Computed values

r²SCAN molecular dynamics gives the recoil ejection of NH2 from the surface of rearranged form of α-cristobalite SiO2(101) with NH2 (kick along the outward normal to the group NH2 as a whole, which has 1 N-Si bond to the surface and whose N lies 0.89 Å below the highest atom, 1.63 nm² cell at 0 K) (remark: not checked against measurements) an estimated outward kinetic energy of the ejected NH2 after a recoil of 6.516 eV of 0.30 eV and an estimated outward kinetic energy of the ejected NH2 after a recoil of 7.565 eV of 1.51 eV.